Simulation summary

Formula; Case; Theory; Remark; Result
a regular Si-Si bond with added H near the interface of SiO2 on Si(001) (model 3); 1.6 Å into the Si from interface 1; DFT (r2SCAN); "one site in one model; one charge is only metastable; the passivant doesn't stay bonded at the defect; the defect moves or rebonds away from this site; the same calculation in HSE06 missed its lab check"; (0/-1) charge transition level above the Si VBM 0.78 eV
interstitial H atom near the interface of a HfO₂ layer on Si(001); 0.9 Å into the Si from interface 1, the upper (001) face of Si against HfO2, bonded to 1 O at charge +1, bonded to 1 Si at charge -1; DFT (r2SCAN); "one site in one model; its depth differs with its charge; the same calculation in HSE06 missed its lab check"; (+1/-1) charge transition level above the Si VBM 0.39 eV